Calculated properties

- Rh (fcc) sigma-3 (111)[1-10] symmetric tilt grain boundary containing C, one solute atom per 0.75 nm²: DFT (r2SCAN) (remark: not checked against measurements; the host has moments that may be an artifact) E(solute at its most stable site on either fracture surface) − E(solute on an interstitial site in bulk Rh) -0.75 eV
- N segregant at the coincidence interface between Rh(111) and β-Si3N4(0001), one solute atom per 1.56 nm², matched at 25:3 surface cells, rotated by 30°, Si3N4 strained by 2% and 2%: DFT (r2SCAN) (remark: not checked against measurements; an idealized interface, with no sites tried inside the Si3N4; the host has moments that may be an artifact; may not be fully relaxed) EFS^seg, bulk Rh interstitial site to Rh fracture surface (negative if bound) -2.24 eV
- O at the coincidence interface of Rh(111) with Si-terminated 3C-SiC(111), one solute atom per 0.75 nm², matched at 4:3 surface cells, rotated by 30°, SiC strained by 0.7% and 0.7%: DFT (r2SCAN) (remark: not checked against measurements; an idealized interface, with no sites tried inside the SiC; the conductor would break within itself first) EFS^seg, bulk Rh interstitial site to Rh fracture surface (negative if bound) -3.22 eV